Simulation summary

formula; space group; system; method; result
Cu3Au-type Pt3Ti; -; -; DFT-LDA; density of states within about 0.4 eV of the Fermi level 0.723 states/eV per atom
Ni2HfSi2; I4/mmm, #139; Cd incorporated on the Ni sublattice, 1 out of 10; r2SCAN+rVV10; density of states within about 0.4 eV of the Fermi level 0.436 states/eV per atom
Pt7ZnSi2; I4/mmm; -; HSE06 hybrid DFT; density of states within about 0.4 eV of the Fermi level 0.300 states/eV per atom
CsCl-type InRh; -; Si incorporated on the In sublattice, doped with 6.25% silicon; GGA-PBEsol; density of states within about 0.4 eV of the Fermi level 0.532 states/eV per atom
Mo2V3; R-3m, #166; neutral vanadium vacancy (next to 7 Mo and 7 V), 35-atom simulation cell; GGA-PBEsol; density of states within about 0.4 eV of the Fermi level 0.956 states/eV per atom
Mg6Ag5Sn; C2/m; neutral Mg vacancy (14-fold site), 24-atom cell; DFT-LDA; density of states within about 0.4 eV of the Fermi level 0.302 states/eV per atom
Pb3CdZr5; P6_3/mcm, #193; -; HSE06 hybrid DFT; density of states within about 0.4 eV of the Fermi level 0.587 states/eV per atom
CuBa2O3; Immm, #71; Pt incorporated on the Cu sublattice, 1 out of 5; r2SCAN meta-GGA; density of states within about 0.4 eV of the Fermi level 0.128 states/eV per atom
ZrPtPdIn; F-43m; neutral Pd vacancy, 32-atom cell; HISS; density of states within about 0.4 eV of the Fermi level 0.444 states/eV per atom
GaZr3O; Cmcm, #63; neutral Zr vacancy (14-fold site), 30-atom simulation cell; GGA-PBEsol; density of states within about 0.4 eV of the Fermi level 0.576 states/eV per atom
L12 FePd3; Pm-3m; Pb substituting for Pd, 1 in 24; HSE06 hybrid DFT; "density of states within about 0.4 eV of the Fermi level 0.374 states/eV per atom; spin polarisation near the Fermi level -32.26 %; largest spin moment on one atom 3.878 μB"
Al3Pt4ScLa2; P-4m2, #115; neutral Pt vacancy (site 3 of 3), 30-atom simulation cell; r2SCAN meta-GGA; density of states within about 0.4 eV of the Fermi level 0.707 states/eV per atom